DFT results

HSE06 run on 4H-SiC (P63mc), interstitial Fe finished: distance from the Fe atom to its nearest neighbour, Si (charge +2) = 2.11 Å, distance from the Fe atom to its nearest neighbour, C (charge +1) = 2.07 Å, distance from the Fe atom to its nearest neighbour, C (charge 0) = 1.83 Å, distance from the Fe atom to its nearest neighbour, C (charge -1) = 1.94 Å, distance from the Fe atom to its nearest neighbour, C (charge -2) = 2.01 Å